{"compound": "tetragonal Cd2 Li1 Pt3", "space_group": "P4/mmm", "method": "HSE06, intrinsic part, bands filled at 300 K", "intrinsic spin Hall conductivity calculated with HSE06 [ħ/e S/cm]": 411, "collinear spin Hall conductivity from HSE06 with spins parallel to the spin current [ħ/e S/cm]": 12}
{"compound": "IrPt2Be2Zn", "space_group": "P4/mmm", "method": "HSE06, intrinsic part, bands filled at 300 K", "intrinsic spin Hall conductivity calculated with HSE06 [ħ/e S/cm]": 332, "collinear spin Hall conductivity from HSE06 with spins parallel to the spin current [ħ/e S/cm]": 80}
{"compound": "epsilon-tantalum nitride", "space_group": "P-62m", "method": "HSE06, intrinsic part, bands filled at 300 K", "intrinsic spin Hall conductivity calculated with HSE06 [ħ/e S/cm]": -101, "collinear spin Hall conductivity from HSE06 with spins parallel to the spin current [ħ/e S/cm]": 13}
{"compound": "hexagonal Au1 Sb1 Sr1", "space_group": "P6_3/mmc", "method": "HSE06, intrinsic part, bands filled at 300 K", "intrinsic spin Hall conductivity calculated with HSE06 [ħ/e S/cm]": 116, "collinear spin Hall conductivity from HSE06 with spins parallel to the spin current [ħ/e S/cm]": 158}
{"compound": "cubic Bi1 H1 Pt1 Th1", "space_group": "F-43m", "method": "HSE06, intrinsic part, bands filled at 300 K", "intrinsic spin Hall conductivity calculated with HSE06 [ħ/e S/cm]": 1, "collinear spin Hall conductivity from HSE06 with spins parallel to the spin current [ħ/e S/cm]": 0}
{"compound": "monoclinic Ca1 Pt3 Si2", "space_group": "C2/m", "method": "HSE06, intrinsic part, bands filled at 300 K", "intrinsic spin Hall conductivity calculated with HSE06 [ħ/e S/cm]": 203, "collinear spin Hall conductivity from HSE06 with spins parallel to the spin current [ħ/e S/cm]": 167}
{"compound": "orthorhombic H2 Pd2 Pt1", "space_group": "Imm2", "method": "HSE06, intrinsic part, bands filled at 300 K", "intrinsic spin Hall conductivity calculated with HSE06 [ħ/e S/cm]": 443, "collinear spin Hall conductivity from HSE06 with spins parallel to the spin current [ħ/e S/cm]": 271}
{"compound": "hexagonal Hg1 K1 Sb1", "space_group": "P6_3/mmc", "method": "HSE06, intrinsic part, bands filled at 300 K", "intrinsic spin Hall conductivity calculated with HSE06 [ħ/e S/cm]": 268, "collinear spin Hall conductivity from HSE06 with spins parallel to the spin current [ħ/e S/cm]": 372}